DFT results

At the r2SCAN molecular dynamics level, one impact of a neutral 25 eV Ar atom on clean Mo(110) surface (normal incidence, impact parameters 1.56 and 1.68 Å to two top-layer Mo atoms, slab at 0 K, depth measured from the topmost host atom, positive inward) (remark: one trajectory, not a mean) shows a distance from the projectile to its nearest atom (at 49.7 fs) of 1.97 Å, a distance from the projectile to its nearest atom (at 118.2 fs) of 3.02 Å, a distance from the projectile to its nearest atom (at 139.9 fs) of 3.34 Å, a distance from the projectile to its nearest atom (at 160.2 fs) of 3.71 Å and a distance from the projectile to its nearest atom (at 199.8 fs) of 4.56 Å. At the PBEsol on r2SCAN+rVV10 geometries level, a substrate-free HfO2 film 3 cation layers thick, cut parallel to the (110) plane of the non-polar Pbcn crystal (bare slab, Miller indices for a 4.9 × 5.7 × 5.2 Å cell) (remark: not checked against measurements) shows a surface energy (mean of both faces) of 1.5 J/m², an energy relative to the bulk monoclinic (P21/c) phase of 725.4 meV per cation, an energy of the crystal that it was cut from relative to the bulk monoclinic (P21/c) phase of 133.1 meV per cation and a magnitude of the difference between its faces' vacuum levels of 0.00 eV. At the transition-state theory on r2SCAN+rVV10 level, the reaction [C2H6N]* + Mo(C6H6)2 → [C2H6N]Mo(C6H6)* + C6H6 at a full inhibitor layer of bis(dimethylamino)dimethylsilane (bound by SiMe2(NMe2)2 → SiC4H12N* + C2H6N*; 1.1 per nm²), less one molecule per cell, on clean (100) surface of TiN (A = 1.78 nm², P = 10 Pa) (remark: not checked against measurements; a structure isn't fully relaxed; from a constrained structure, not a true saddle; its electronic state is in doubt; with estimated vibrations) shows a log10 of the net rate per site in s⁻¹, ignoring competing reactions (150 °C) of -17.1, a log10 of the net rate per site in s⁻¹, ignoring competing reactions (250 °C) of -13.8 and a log10 of the net rate per site in s⁻¹, ignoring competing reactions (350 °C) of -11.5. According to ωB97M-V//ωB97X-D3(BJ), the gas-phase silylation BBr3 + Si2H6 → BBr2SiH3 + SiH3Br (remark: not checked against measurements) has a reaction enthalpy at 298 K of -10.8 kJ/mol, a Gibbs energy of reaction at 100 °C and 1 bar of -21.8 kJ/mol, a Gibbs energy of reaction at 200 °C and 1 bar of -24.3 kJ/mol, a Gibbs energy of reaction at 300 °C and 1 bar of -26.6 kJ/mol and a Gibbs energy of reaction at 400 °C and 1 bar of -28.9 kJ/mol. According to PBEsol, 6-atom Mo nucleus on a Rh(111) substrate (most stable structure that is 3D or stands on the surface) has a shortest Mo-Mo distance within the cluster of 2.28 Å, a shortest distance to a surface Rh atom of 2.42 Å, a net Bader charge on the cluster of 1.96 e, a net Hirshfeld spin moment on the cluster of 0.0 μB and an adhesion energy against the free cluster frozen in this shape (positive if bound) of 17.20 eV. According to r2SCAN+rVV10, silver cluster (n = 2) on a graphene support (lowest total energy among the structures sampled, no cluster-surface reaction) (remark: this method missed its lab check) has a binding energy per atom against isolated adatoms (positive if bound) of 0.89 eV, an energy to detach one atom as an isolated adatom of 1.78 eV, an energy per atom relative to the bulk metal of 2.01 eV and a binding energy per atom against free atoms (positive if bound) of 1.16 eV. At the r2SCAN+rVV10 level, an MFM capacitor at 0 V (ferroelectric: tetragonal P4mm KNbO3 (001), both electrodes: Al (001)) (16 cation planes thick, ending in NbO2 below and KO above, fcc Al strained to fit the film, abrupt single-domain model, polarized toward the top interface) (remark: not checked against measurements; an electrode reconstructed; sensitive to the k-mesh; carriers spilled into the film in r2SCAN+rVV10, so barriers and fields reflect a pinned band edge, not the interface) shows an electric displacement field in the film's middle of 30.0 μC/cm². According to harmonic transition-state theory on r2SCAN+rVV10//rev-vdW-DF2, the reaction Ru(chd)* → Ru(cyclo[CH2CHCHCHCHCH])* + H* on Ru(10-11) (chd: 1,3-cyclohexadiene) (remark: the same calculation in rev-vdW-DF2 missed its lab check on barriers; the barrier may be too low, as DFT didn't follow the whole path) has a log10 of the forward rate constant in s⁻¹ (200 °C) of 7.3, a log10 of the forward rate constant in s⁻¹ (300 °C) of 8.4, a log10 of the forward rate constant in s⁻¹ (400 °C) of 9.2 and a log10 of the backward rate constant in s⁻¹ (300 °C, per site at unit coverages) of 0.6.